Calculated properties

| Formula | System | Method | Remark | Quadrupolar coupling C_Q(²H) [MHz] | EFG asymmetry parameter η |
|---|---|---|---|---|---|
| melt-quenched amorphous InGaZnO₄ (quench rate 270 K/ps) | H atom (of a hydroxyl; nearest O at 0.975 and 1.99 Å; its O has Ga at 2.01 Å (which has 4 O), Zn at 2.09 Å (5 O), In at 2.23 Å (5 O)) at an O vacancy holding two H (charge +2; as one H on metal and a hydroxyl; the missing O was bonded to 2 In, 1 Ga and 1 Zn; nearest metals Ga at 1.7 Å, Zn at 2.2 Å, In at 2.3 Å, In at 2.3 Å and In at 3.7 Å) | r²SCAN | such values missed their lab check, which had only other elements; a learned potential made the glass | 0.267 | 0.00 |